{"formula": "Zr(NMe2)4 adsorbed on Si(111), with one Cl on each top Si atom", "case": "associative (non-dissociative) adsorption at 0.87 nm⁻²", "xc": "r2SCAN+rVV10", "remark": "the gap nearly closes, so it's sensitive to the cell and method", "net Bader charge of the adsorbate [e]": 0.07, "vacuum-level change caused by the adsorbate [eV]": -0.22}
{"formula": "Co_Ru defect at the Σ9 (221)[1-10] symmetric tilt GB in CsCl-type RuAl", "case": "3.75 solute atoms/nm²", "xc": "PBEsol + Landauer transport", "remark": "the same calculation in r2SCAN missed its lab check on pure metals' clean boundaries; the functionals differ widely on the added resistance; what a magnetic solute adds depends strongly on the functional; the functionals differ on the solute's moment; may not be converged", "spin-up specific resistance [fΩ m²]": 2.22, "specific resistance of the spin-down channel [fΩ m²]": 1.69}
{"formula": "the gas-phase protolysis Si(CH3)4 + HBr → SiBr(CH3)3 + CH4", "xc": "transition-state theory with Eckart tunneling on ωB97M-V//ωB97X-D3(BJ)", "remark": "this method missed its lab check on rates", "log10 of the high-pressure-limit rate constant (cm³ molecule⁻¹ s⁻¹) at 100 °C": -32.1, "log10 of the high-pressure-limit rate constant (cm³ molecule⁻¹ s⁻¹) at 200 °C": -28.0, "log10 of the high-pressure-limit rate constant (cm³ molecule⁻¹ s⁻¹) at 300 °C": -25.3, "log10 of the high-pressure-limit rate constant (cm³ molecule⁻¹ s⁻¹) at 400 °C": -23.4}
{"formula": "reaction Ti(CH3)2Cp2* → Ti(CH2)(CH3)Cp2* + H* on Si-terminated C54-TiSi2(111) precovered with 2.8 (Cp) per nm²", "case": "periodic surface cell of 1.82 square nanometres", "xc": "optB88-vdW//rev-vdW-DF2", "remark": "the same calculation in rev-vdW-DF2 missed its lab check on clean surfaces' barriers; the layer rearranges into a higher form than its reference, and a lower one may exist", "reaction barrier measured from the adsorbed reactant [eV]": 1.07, "change in apparent activation energy relative to the clean surface, both measured from the gas phase [eV]": 0.29}
{"formula": "a-InGaZnO4", "case": "reaction Zn-O + CH3OH → Zn-OCH3 + H-O of one molecule with one Zn-O bond, one reaction site chosen for a low transition state: 1.97 Å bond, attacked Zn 4-fold coordinated by O, leaving O linked to 2 Zn and 2 In, making angles of 84°, 113° and 166° with the bond", "xc": "transition-state theory on r2SCAN+rVV10", "remark": "not checked against measurements; a learned potential made the glass; other bonds change too; the highest of 2 saddles; includes the molecule's move from another atom, where it may react more easily; rough, as the saddle's unstable mode wasn't resolved; a higher saddle may lie on the way; no tunnelling or back reaction", "log10 of the frequency factor in s⁻¹ at 25 °C, zero-point term included": 12.1, "log10 of the frequency factor in s⁻¹ at 400 °C, zero-point term included": 12.5, "log10 of the frequency factor in s⁻¹ at 900 °C, zero-point term included": 12.7}
{"formula": "corundum (alumina)", "case": "Y_Al-C_Al complex, charge 0, spin 1/2, about C1 symmetry, nucleus: O with 1 C at 1.38 Å, 2 Al at 1.94 to 2.17 Å and 1 Y at 2.29 Å, 1.38 Å from the atom with the most spin", "xc": "HSE06", "isotropic hyperfine interaction with the oxygen-17 nucleus [MHz]": -15.7, "anisotropic ¹⁷O hyperfine coupling constant b (A∥ = a + 2b) [MHz]": -14.7, "¹⁷O quadrupole coupling constant [MHz]": -9.17, "EFG asymmetry parameter η": 0.15, "spin density integrated over the atom's Voronoi cell [electrons]": 0.075, "integrated s spin density inside the atomic PAW sphere [electrons]": 0.002}
{"formula": "hydroxylated monoclinic HfO2(-111), with 2.3 terminal OH and 2.3 bridging OH per nm²", "case": "band of the Hf-O stretch of OH bonded to Hf (mixed with the motion of the slab's own bonds; torsion of OH bonded to Hf; one mode per cell) at the reacting site before the step O-H* + ZrCl4 → O-ZrCl3* + HCl, 1.3 nm² cell", "xc": "PBEsol", "mean bond length ⟨r⟩ of the stretching bonds [angstrom]": 2.049}
{"formula": "bare (0001) β-Si3N4", "case": "Si atom (in SiH2; bonded to 2 H, and to N and Si of the surface) of reacted Si2H6 (split into SiH2 (on N and Si), H (on Si) and SiH3 (on N and Si)), 0.67 nm⁻² coverage", "xc": "r2SCAN ΔSCF on r2SCAN+rVV10 geometries", "remark": "its lab check passed, but had no case like this; the surface is metastable, as it has a lower form; other products may be lower", "Si 2p3/2 binding energy (referenced to the vacuum level of the adsorbate-free surface, calibrated to one measured line) [eV]": 106.23, "Si 2p3/2 BE shift from the substrate signal [eV]": -0.58, "initial-state Si 2p3/2 chemical shift referenced to the substrate signal [eV]": -0.60, "final-state relaxation term in BE(Si 2p3/2) − BE(substrate Si 2p3/2) [eV]": 0.02}
{"formula": "a free-standing (-111) film of 6 cation layers cut from monoclinic (P21/c) Hf0.5Zr0.5O2", "case": "Hf and Zr in alternate planes, bare, doped with 1 N for O and 1 F for O per 44 Å² cell, dopants in the outermost cation layer", "xc": "LDA on r2SCAN+rVV10 geometries", "remark": "not checked against measurements", "energy of solution of N from HF and NH3, releasing H2O [eV per N]": 0.945, "doping-induced change in the vacuum level difference (dopant-side surface minus opposite surface) [eV]": -0.33}
{"formula": "In-Ga-O in the amorphous phase (In:Ga at. ratio 1:5)", "case": "Ga atom (bonded to 4 O; 2.83 Å from the defect) at interstitial H (charge -1; as a hydroxyl; nearest metals Ga at 2.3 Å, Ga at 2.6 Å, In at 2.7 Å, Ga at 2.8 Å and Ga at 3.1 Å)", "xc": "r2SCAN", "remark": "such values missed their lab check; a learned potential made the glass; metals trap two of the electrons, and in HSE06 such forms are almost never as stable as charge +1", "quadrupole interaction constant C_Q of the ⁷¹Ga nucleus [MHz]": 7.3, "EFG asymmetry parameter η": 0.86}
{"formula": "amorphous In-Ga-Zn oxide (In:Ga:Zn = 5:1:3)", "case": "O atom (bonded to 2 In and 2 Zn; 3.72 Å from the defect) at an O vacancy holding one H (charge +1; as H on metal; the missing O was bonded to 2 In and 2 Zn; nearest metals Zn at 1.9 Å, Zn at 2.0 Å, In at 2.2 Å, In at 2.4 Å and Ga at 3.3 Å)", "xc": "r2SCAN", "remark": "such values missed their lab check; a learned potential made the glass", "C_Q(¹⁷O) [MHz]": -1.69, "EFG asymmetry parameter η": 0.40}
{"formula": "Cl2 adsorbed on bare AlN(10-10)", "case": "coverage 1.08 per nm², intact", "xc": "ωB97M-V//r2SCAN+rVV10", "remark": "not checked against measurements; at best metastable, as a reacted form is lower in r2SCAN+rVV10", "adsorption energy (negative if bound) [eV]": -0.62}